Calculated properties

r2SCAN ΔSCF on r2SCAN+rVV10 geometries run on hydroxylated monoclinic ZrO2 (001) facet with 7.5 μ-OH groups per nm², surface Zr atom (bonded to 6 O, and to O of the adsorbate; 1.1 Å below the adsorbate-free surface's top heavy atom) beside the adsorbed product of the step O-Hf(NEtMe)3* + H2O → O-Hf(NEtMe)2(OH)* + HNEtMe (earlier: Hf(NEtMe)4 binds at O-H and loses NEtMe as HNEtMe), adsorbate coverage of 0.93 per nm² (remark: its lab check passed, but had no case like this; its calibration, in a metal, may not carry over; the product may have lower forms; less sure for a transition metal in a compound) finished: Zr 3d5/2 binding energy (referenced to the vacuum level of the adsorbate-free surface, calibrated to one measured line) = 186.53 eV